Simulation summary

At the r2SCAN meta-GGA level, Zr2W3Si4 (Pnma, No. 62) shows a D_calc of 10.03 g/cm^3, an energy above the convex hull of competing phases of -14 meV/atom, a cohesive energy per atom of 6.57 eV atom⁻¹ and a density of states at the Fermi level of 0.47 per eV per atom.

According to r²SCAN+U, scaled to measurement, Mg3CdSe4 (P-43m) has a Mn²⁺ luminescence energy from r2SCAN+U of 2.31 eV.

At the r²SCAN+rVV10 level, AgAu7 (Fm-3m, No. 225) shows a bulk modulus of 161 GPa.

At the r2SCAN meta-GGA level, hafnon (hafnium(IV) silicate) shows a STH level depth of 1.36 eV, an energy gain upon hole self-trapping of 0.36 eV and an O-centered hole polaron level depth of 1.36 eV.

According to r2SCAN meta-GGA, Bi3ScO6 (Ia-3, No. 206) has a volume per atom of 16 Å³/atom.

According to r²SCAN+rVV10, Ir2VTe2 (Pbam) has a D_calc of 11.43 g/cm^3, an energy above the convex hull of competing phases of 222 meV/atom, a cohesive energy per atom of 5.29 eV atom⁻¹ and a density of states at the Fermi level of 0.76 per eV per atom.

At the r2SCAN meta-GGA level, Sr2NiMoO6 (I4/m) shows a magnetization M of 0.0 μ_B/atom.

According to r²SCAN+D4, Sb8Te9 (R-3m, No. 166) has a bulk modulus of 30 GPa.

According to r2SCAN meta-GGA, GdCoGa2 (Cmcm, No. 63) (remark: the magnetic order is undecided) has a magnetization M of 1.8 μ_B/atom.

At the r2SCAN meta-GGA level, Ti3Rh2Cd3 (P4/mmm, No. 123) (remark: the magnetic order is undecided) shows a maximum on-site magnetic moment of 0.79 μ_B, a saturation magnetisation μ_0M_s of 0.00 T, a magnitude of the spin polarisation of the Fermi-level density of states of 0.00 % and an energy by which FM order is favored over the best competing order of -2 meV per magnetic atom.

At the r²SCAN+rVV10 level, a (0001)-oriented Sc9Al3O2 surface (P-3m1, No. 164) shows a work function Φ of 3.9 eV.

According to DD-r²SCANH with spin-orbit coupling, n = 3 Ruddlesden–Popper Sr4Ti3O10 has an energy by which the lowest direct gap exceeds the band gap with the DD-r2SCANH functional of 0.32 eV.

At the r2SCAN meta-GGA level, CsCl-type CoBe shows a G of 120 GPa and a tensile modulus of 302 GPa.

According to the study of a defect (r²SCAN, against HSE06's band edges), a Ni interstitial in La4Ti3O12 (R-3, No. 148) has a formation energy of the defect with the Fermi level at mid-gap, under growth conditions that favour it of 0.20 eV and an interstitial E_f at E_F = E_g/2 (elemental chemical potential) of 0.20 eV.

According to DFT-LDA, a (110)-oriented D022 TaGa3 surface has a γ_surf of 1.5 J/m2.

At the r2SCAN meta-GGA level, HfFeSi2 (Immm, No. 71) shows a particle elongation (Gibbs–Wulff construction) of 1.1, a flatness of the equilibrium crystal habit of 1.036, a surface area fraction of the dominant form on the equilibrium crystal shape of 19 %, a Wulff-shape surface energy Σγ_hkl A_hkl/ΣA_hkl of 2.02 J/m2 and a 5 nm particle formation energy of -0.356 eV atom⁻¹.